DFT results

Within LC-ωPBE, a Si dangling bond backed by two Si and one Ge near the interface of the HfO$_{2}$/SiO$_{2}$ stack on Si$_{0.75}$Ge$_{0.25}$(001) strained to Si (0.4 Å into the Si0.75Ge0.25 from interface 1, the upper (001) face of Si0.75Ge0.25 against SiO2, total charge 0, reaction: Si• + NH3 → Si-NH2 + H) (remark: one path at one site in one model; the bonds that change differ from those named; the released atom ends up bonded, not free; not checked against measurements) is found to have an energy change from the isolated neutral dangling bond and gaseous NH$_{3}$ to the initial state of -0.33 eV and a transition-state energy relative to the isolated neutral dangling bond and gas-phase NH$_{3}$ of 0.98 eV.